Ge5Si2 (Cm), point defect Vac(Ge)^0 (site 7 of 10), 42-atom cell | DFT (r2SCAN) (remark: doubtful: the moment doesn't fit the electron count, so bands are partly filled on this k-mesh) | net magnetic moment of the simulation cell (spin only) 1 μB | max. atomic spin moment m_s 0.165 μB
PtNiCu3 (Imm2), (010) surface, 5.3 Å film | MACE-MPA-0 (machine-learned potential) | surface energy per unit area 1.62 J/m^2
ordered Hg0.75Zn0.25Te (R3m), point defect Ga(Hg) (site 3 of 3), 1 in 12 | DFT-PBEsol | calculated HOMO-LUMO gap 0.000 eV
Sr2CrN3(001) surface (P-1), 6.0 Å film | hybrid DFT (HSE06) | calculated smallest valence-to-conduction band gap at the same k-point 2.502 eV
GdPdCd (P-62m), point defect Y(Gd), 16.7% Y | hybrid DFT (HSE06) | near-Fermi-level density of states (DOS, window half-width ≈ 0.4 eV) 0.566 states/eV per atom | degree of spin polarisation around E_F 10.42 % | net magnetic moment of the simulation cell (spin only) 37.71 μB | max. atomic spin moment m_s 7.227 μB
Ba7YAu2Ga2 (Imma), far pair | r²SCAN+SOC | near-Fermi-level density of states (DOS, window half-width ≈ 0.4 eV) 0.894 states/eV per atom
Pt3In2 (P6_3/mmc), point defect Pd(Pt), 1 in 24 | OFR2 (remark: doubtful) | near-Fermi-level density of states (DOS, window half-width ≈ 0.4 eV) 0.226 states/eV per atom
Hf2MnIr (Fm-3m) | HISS (remark: doubtful) | near-Fermi-level density of states (DOS, window half-width ≈ 0.4 eV) 0.085 states/eV per atom